Computed values

crystal & space group & theory & result \\
\hline
CaCu3O4 & Pm-3n & Boltzmann equation in r²SCAN+U & r2SCAN+U average phonon linewidth-to-frequency ratio at 300 K 1.1 % \\
rhombohedral Sb₃Te₂ & R-3m & r²SCAN+rVV10, quasi-harmonic to first order & average linear thermal expansion coefficient from 300 to 1000 K calculated with r2SCAN 17.0 ppm/K; thermal pressure coefficient αK_T at 300 K calculated with r²SCAN 2.00 MPa/K; thermodynamic Gruneisen parameter γth at T = 300 K from the r2SCAN meta-GGA 1.52; direction-averaged linear CTE at 300 K (r2SCAN+rVV10) 16.66 ppm/K \\
NiPdTe & Pnma & r²SCAN+rVV10 & ρ 9.89 g/cc; energy above the convex hull of competing phases 8 meV/atom; atomization energy per atom 4.21 eV atom⁻¹; total density of states (TDOS) at EF 0.48 per eV per atom \\
tetragonal GaIr₂SiSr & P4/nmm & r2SCAN & bulk modulus B0 146 GPa \\